{"compound": "gaseous WF4(OEt)", "system": "name: ethoxotetrafluorotungsten", "method": "ωB97M-V//ωB97X-D3(BJ)", "remark": "not checked against measurements", "adiabatic ionization energy [eV]": 7.86}
{"compound": "amorphous InGaZnO4", "system": "O atom (neighbours Ga at 1.84 Å (which has 5 O), Ga at 1.85 Å (4 O), Zn at 1.91 Å (4 O)), defect-free, quenched sample 7", "method": "r2SCAN ΔSCF", "remark": "not checked against measurements; a learned potential made the glass", "ΔBE(O 1s) relative to the O mean in the defect-free film [eV]": 0.66}
{"compound": "nitrogen incorporated in place of oxygen in an amorphous Ga-Zn-O network (Ga-to-Zn ratio of 1 to 5)", "system": "at an O site originally bonded to Zn at 1.89 Å, Zn at 1.94 Å, Zn at 1.96 Å, Zn at 2.19 Å, Fermi level at the conduction band minimum, against ½N2 and ½O2", "method": "HSE06 (relaxed in HSE06)", "remark": "a learned potential made the glass; not checked against measurements, and a related check on crystals missed; one site in one model", "E_f (q = +1) [eV]": 5.31, "E_f (q = 0) [eV]": 4.43, "E_f (q = -1) [eV]": 3.55}
{"compound": "a-SiO2 (4.1 OH/nm²)", "system": "(cyclopentadienyl)tris(dimethylamido)hafnium adsorbed on a full inhibitor layer of butylphosphonic acid (bound by BuPO3H2 + OH* → PC4H10O3* + H2O; 3.4 per nm²), 1.45 nm² cell", "method": "r2SCAN+rVV10", "remark": "not checked against measurements; one patch of a glass that a learned potential made; the slab has a lower form", "ΔE_ads for the molecularly adsorbed state (negative = stable) [eV]": -0.81}
{"compound": "CH2CCH2* on Ru(0001)", "method": "detailed balance with unit sticking on r2SCAN+rVV10//rev-vdW-DF2", "remark": "the same calculation in rev-vdW-DF2 missed its lab check on binding energies", "log10 k_des (s⁻¹) at 200 °C": -12.9, "log10 k_des (s⁻¹) at 300 °C": -7.6, "log10 k_des (s⁻¹) at 400 °C": -4.0}
{"compound": "Ge-Ge scission by H2O(l) (Ge model cluster: GeH(OH)2-GeH3)", "system": "3 further explicit waters, in pure water, direct path with no adduct", "method": "r2SCAN-D4/SMD//B3LYP-D4", "remark": "this method missed its lab check; the change with temperature is unreliable; ωB97M-V's barriers for Ge and SiGe are far above those from measured etch rates", "decadic logarithm of the Eyring–Polanyi rate per bond in s⁻¹ at 80 °C in neat water": -8.2, "decadic logarithm of the Eyring–Polanyi rate per bond in s⁻¹ at 160 °C in neat water": -6.0}
{"compound": "bare C54-TiSi2(001)", "system": "C atom (bonded to 3 H and N; one of 4 alike) of intact adsorbed SiMe2(NMe2)2, coverage 0.64 per nm²", "method": "PBEsol ΔSCF on r2SCAN+rVV10 geometries", "remark": "its lab check passed, but had no case like this; the thin slab distorts; the surface is metastable, as it has a lower form", "C 1s core-level binding energy (CLBE, Fermi-level reference, aligned to one measured peak) [eV]": 286.17}
{"compound": "Si(100)-(2×1) slab with one OH at the same end of every dimer in a row and one H at the opposite end", "system": "N atom (in C6H19N3Sn; bonded to 2 C and Sn; one of 2 alike) of reacted Sn(NMe2)4 (split into C6H19N3Sn (with H from the slab, on Si) and C2H6N (on Si)), coverage 0.85 per nm²", "method": "r2SCAN+rVV10", "remark": "other products may be lower", "min. N-C bond distance [Å]": 1.45, "longest N–C bond [Å]": 1.46, "bond length d(N-Sn) [Å]": 2.04, "height h above the top non-H atom of the adsorbate-free slab [Å]": 2.2}
{"compound": "wurtzite-structure GaN containing 16.7 at.% magnesium and 16.7 at.% silicon relative to total cations", "system": "(0001) film at -2% biaxial strain, one quasi-random Ga32Mg8Si8N48 cell", "method": "DFT (LDA)", "remark": "the same calculation in HSE06 missed its lab check", "calculated band-gap energy (counting any defect levels) [eV]": 1.9}
{"compound": "monoclinic HfO2", "space_group": "P21/c", "system": "Sn on Hf's site, charge +1, spin 1/2, about C1 symmetry, nucleus: O with 2 Hf at 2.05 to 2.08 Å and 1 Sn at 2.10 Å, 2.71 Å from the atom with the most spin", "method": "DFT-HSE06", "p-orbital spin population in the atom's PAW sphere [electrons]": 0.034}
{"compound": "wurtzite GaN", "system": "Ga-on-N antisite defect (Ga_N), net spin 3 μB at charge +1 and 2 μB at charge 0", "method": "DFT-HSE06", "(+/0) defect level above the top of the valence band [eV]": 2.14, "(+/0) defect level below the bottom of the conduction band [eV]": 1.08}
{"compound": "dissociation step H2(a) → 2 H(a) over Mo(110) with a Cp ligand density of 1.7 nm⁻²", "system": "1.75 nm² cell", "method": "harmonic transition-state theory on r2SCAN+rVV10//rev-vdW-DF2", "remark": "the same calculation in rev-vdW-DF2 missed its lab check on clean surfaces' barriers", "log₁₀ of the forward rate constant kf (s⁻¹) at 200 °C": 12.8, "log₁₀ of the forward rate constant kf (s⁻¹) at 300 °C": 12.9, "log₁₀ of the forward rate constant kf (s⁻¹) at 400 °C": 12.9, "log10 of the backward rate constant in site⁻¹ s⁻¹ at 300 °C and unit coverages": 4.0, "common logarithm of the reaction probability per surface collision from the gas phase at 300 °C, layer blocking not included": 0.0}
{"compound": "osmium film strained to the in-plane lattice constant of bare TiC(100)", "method": "r2SCAN+rVV10", "equi-biaxial in-plane strain referenced to volume-matched bcc (100) (positive = tensile) [%]": 0.8}
{"compound": "reaction of [TiO(HPO4)(H2O)4] with H3PO4 in water to give [TiO(H2PO4)2(H2O)3] and H2O", "system": "ligand, in any protonation state: phosphate", "method": "PBE0-D3(BJ)/SMD//B3LYP-D4 with no outer waters", "remark": "not checked against measurements, and ωB97M-V/SMD's mean absolute error on binding constants is 8.1 log units", "log_10 K (25 °C)": 9.7}
{"compound": "Cl_i defect in amorphous In-Ga-Zn oxide, cation ratio In:Ga:Zn = 10:1:1", "system": "charge -1, as a chloride ion, with Cl bonded to In at 2.48 Å, In at 2.51 Å", "method": "DFT-r2SCAN", "remark": "a learned potential made the glass", "highest defect-mode frequency in the harmonic, fixed-host approximation [cm⁻¹]": 306, "Bader charge of that Cl [e]": -0.66}
{"compound": "ZrSi2", "space_group": "Cmcm", "system": "(010) slab, outer planes as cut: Zr/Si2/Zr/Si at depths of 0.0/2.1/4.3/5.0 Å, axes: 3.7 × 14.8 × 3.7 Å", "method": "optB88-vdW//rev-vdW-DF2", "remark": "not checked against measurements", "surface formation energy (at mid-range chemical potentials) [J m⁻²]": 3.5}
{"compound": "Lu2Ni2In", "space_group": "Cmmm", "system": "r2SCAN structure, axes c < a < b", "method": "DFT-r2SCAN", "ballistic conductance per unit area across the (111) plane [×10¹⁵ S/m²]": 0.676}
{"compound": "the gas-phase dissociation IrF3(OH) → IrF3 + OH", "method": "r2SCAN-D4//ωB97X-D3(BJ)", "remark": "not checked against measurements", "BDE at 0 K [eV]": 3.58}
{"compound": "SiI2OH* → SiI2* + OH* on Si-terminated tetragonal WSi2(112)", "method": "harmonic transition-state theory on rev-vdW-DF2", "remark": "this method missed its lab check on barriers; a pose with a barely broken bond is lower; no saddle, as the path falls straight to the products", "log10 of the backward rate constant in site⁻¹ s⁻¹ at 300 °C and unit coverages": 10.0}
{"compound": "the gas-phase dissociative ionization e⁻ + RuCpEt(CO) → RuCp(CO)⁺ + C2H5 + 2 e⁻", "method": "PBE0-D3(BJ)//ωB97X-D3(BJ)", "remark": "not checked against measurements", "minimum energy thermochemically required for the reaction at 0 K [eV]": 9.42}
{"compound": "Y substituting for Pd in freestanding pentagonal-structured monolayer PdSe2", "method": "DFT-HSE06", "remark": "such values missed their lab check", "(+/0) defect level above the top of the valence band [eV]": 0.95, "(+/0) defect level below the bottom of the conduction band [eV]": 1.26, "absolute (+1/0) transition level (vacuum level = 0) [eV]": -5.03, "(0/-) defect level above the top of the valence band [eV]": 1.39, "(0/-) defect level below the bottom of the conduction band [eV]": 0.82, "absolute (0/-1) transition level (vacuum level = 0) [eV]": -4.58}
{"compound": "Cl-covered InP(110) at a coverage of 8.2 Cl atoms/nm², starting from the clean surface", "system": "reaction HCl(g) → Cl(surface) + 1/2 H2(g), 1.47 nm² cell", "method": "HSE06//r2SCAN+rVV10", "remark": "r2SCAN+rVV10 missed its lab check on metals; a rebuilt layer, which a real surface needn't reach", "average reaction energy from zero to this coverage [eV]": -0.58}
{"compound": "bare Mo(110) versus methylated amorphous SiO2 (a model of SiOCH), with 2.8 Si-CH3 and 1.4 OH per nm²", "system": "initial uptake of bis(ethylbenzene)molybdenum with no inhibitor, precursor at 10 Pa", "method": "transition-state theory on rev-vdW-DF2//r2SCAN+rVV10 (no better than guessing on published processes)", "remark": "this method missed its lab check on sticking probabilities; first steps on ideal surfaces, not a film's selectivity; one patch of a glass that a learned potential made; the limits are for a further step that takes 1 s or no time; the slab may have a lower form; this approach missed its lab check on selectivity; uptake on Mo(110) may be too high; uptake on SiOCH may be too low", "lower bound on the orders of magnitude by which uptake is faster on Mo(110) than on SiOCH at 150 °C": 13.7, "lower bound on the orders of magnitude by which uptake is faster on Mo(110) than on SiOCH at 250 °C": 12.1, "lower bound on the orders of magnitude by which uptake is faster on Mo(110) than on SiOCH at 350 °C": 11.0, "upper limit of log10 of the uptake rate on Mo(110) over that on SiOCH at 150 °C": 15.3, "upper limit of log10 of the uptake rate on Mo(110) over that on SiOCH at 250 °C": 16.1, "upper limit of log10 of the uptake rate on Mo(110) over that on SiOCH at 350 °C": 16.6}
{"compound": "a shorted capacitor of polar (Pca21) HfO2 (001) between Au(111) electrodes", "system": "8 cation planes thick, fcc Au strained to fit the film, abrupt single-domain model, polarization counted from cubic fluorite", "method": "r2SCAN+rVV10", "remark": "not checked against measurements", "mean out-of-plane polar cation–anion off-centring in the bulk material [Å]": 0.29}
{"compound": "amorphous Si3N4 with 4.3 NH2 and 4.3 NH per nm²", "system": "reaction N-H* + HfCp(NMe2)3 → N-Hf(C5H5)(NMe2)2* + HNMe2 (HfCp(NMe2)3 = (cyclopentadienyl)tris(dimethylamido)hafnium) at a full inhibitor layer of butylamine (bound by BuNH2 → C4H11N*; 1.7 per nm²), 1.16 nm² cell", "method": "ωB97M-V//r2SCAN+rVV10", "remark": "not checked against measurements; a spectator ligand has slipped on or left its metal; its edge-sharing tetrahedra may be unusually reactive; one patch of a glass that a learned potential made; the slab has a lower form", "adsorbed-product state energy with respect to the isolated reactants [eV]": -0.71}
{"compound": "NiAl", "space_group": "Pm-3m", "system": "substitutional Ru on the Ni sublattice at an anti-phase boundary on (110), with a shift of 1/2[1-11], after sliding sideways from the ideal structure", "method": "RPBE on r2SCAN geometries", "remark": "not checked against measurements", "segregation energy at the site closest to the fault plane (negative = bound) [eV]": 0.160, "ΔE_seg (most favorable site near the fault, negative = segregation favored) [eV]": -0.048}